DFT results

[PET-OMAD-S (machine-learned potential)] trigonal Cu₂MgCaP₂ in #164, (112̄0) facet, 5.9 Å thick layer: surface energy σ = 1.13 J/m²
[HSE06 hybrid DFT] monoclinic Zn₂Si₂As₃P in #5: ΔE_mix vs. I4̄2d ZnSiP₂ and I4̄2d ZnSiAs₂ = 4.042 meV/atom